{"formula": "sodium neodymium sulfide NaNdS2", "sg": "No. 166", "case": "at 300 K", "xc": "DFT-r2SCAN", "a-axis lattice thermal conductivity of a single 100 nm grain [W/(m·K)]": 3.2, "κL along b in a single 100 nm grain [W/(m·K)]": 3.2, "intragrain lattice thermal conductivity along c for a grain size of 100 nm [W/(m·K)]": 0.97}
{"formula": "CuAlTeSe", "sg": "Cc", "case": "at 300 K", "xc": "DFT-r2SCAN", "a-axis lattice thermal conductivity of a single 100 nm grain [W/(m·K)]": 2.9, "κL along b in a single 100 nm grain [W/(m·K)]": 2.8, "intragrain lattice thermal conductivity along c for a grain size of 100 nm [W/(m·K)]": 3.0}